Calculated properties

CdHg3SSe2Te [No. 8] / HSE12+SOC / mean atomic volume: 29 Å3/atom
CaRuSi2 [P4/mmm] / HSE06 hybrid DFT / c13: 78.41 GPa / c33: 215.9 GPa / c44: 71.17 GPa / Poisson's ratio from the Hill-averaged bulk and shear moduli: 0.247 / polycrystalline P-wave velocity: 6.588 km/s / S-wave velocity of the polycrystalline material: 3.820 km/s